{"formula": "monoclinic HfZrAl", "sg": "No. 12", "case": "2/2 superlattice", "xc": "PET-MAD-S 1.6 (machine-learned potential)", "formation energy from the elements [eV per atom]": -0.3}
{"formula": "trigonal Au2In2Bi", "sg": "No. 164", "xc": "PET-MAD-S 1.6 (machine-learned potential)", "V/N [Å³/atom]": 25}